DFT results

Formula & Case & Functional & Remark & Harmonic wavenumber [cm-1] \\
\hline
adsorbate-free Si(001)-(2x1) & band of the wag of SiH2 bonded to Si (mixed with the wag of H bonded to two Si; one mode per cell) at the reacting site after the step Si2H6(g) → Si2H5* + H* (at the two atoms of one dimer (bare Si and bare Si)), 2.4 nm² cell & DFT-PBEsol & the product may have lower forms & 756 \\